First-principles data

With DFT-r2SCAN, we obtain for B2Ga2Al3As7 (R3m) an effective mass of electrons of 0.11 mₑ.